First-principles data

Task: estimate the r²SCAN+U result for MnCaSbO6 (P-31c, no. 163).
Answer: Mn 3d orbital occupancy per atom 4.7, manganese 3d band centre (filled states only, Fermi level at zero) -3.70 eV, Sb 5s orbital occupancy per atom 0.7, antimony 5s band centre (filled states only, Fermi level at zero) -7.44 eV, Sb 5p orbital occupancy per atom 1.0 and antimony 5p band centre (filled states only, Fermi level at zero) -4.25 eV

Q: What does DFT-r2SCAN give for Pd2Ni2Zr2HfAs4 (Pm, no. 6)?
A: The Pd 4d orbital occupancy per atom is 9.2, the palladium 4d band centre (filled states only, Fermi level at zero) is -3.71 eV, the As 4s orbital occupancy per atom is 1.5, the arsenic 4s band centre (filled states only, Fermi level at zero) is -12.10 eV, the As 4p orbital occupancy per atom is 3.8 and the arsenic 4p band centre (filled states only, Fermi level at zero) is -4.23 eV.

Q: What does DFT-r2SCAN give for AmFrF6 (R-3, no. 148)?
A: The Am 6d orbital occupancy per atom is 1.2, the Am 6d-band center vs. VBM (occupied states) is -3.25 eV, the Am 5f orbital occupancy per atom is 5.6, the Am 5f-band center vs. VBM (occupied states) is -1.12 eV, the F 2p orbital occupancy per atom is 5.4 and the F 2p-band center vs. VBM (occupied states) is -2.38 eV.

Q: What does r²SCAN+rVV10 give for C16H32CoN6O14 (P-1, no. 2)?
A: The N 2p orbital occupancy per atom is 3.0, the N 2p-band center vs. VBM (occupied states) is -5.82 eV, the H 1s orbital occupancy per atom is 0.5, the H 1s-band center vs. VBM (occupied states) is -7.47 eV, the Co 3d orbital occupancy per atom is 7.2 and the Co 3d-band center vs. VBM (occupied states) is -1.81 eV.